crystal  space group  functional  remark  formation energy referenced to the Pmm2 phases of Cu<sub>3</sub>Ag<sub>3</sub>Al<sub>2</sub> and Ni<sub>3</sub>Ag<sub>3</sub>Al<sub>2</sub> [meV per atom]
CuNi<sub>2</sub>Ag<sub>3</sub>Al<sub>2</sub>  Pmm2  r2SCAN+rVV10  doubtful: it includes the strain energy of another functional's geometry  -9.47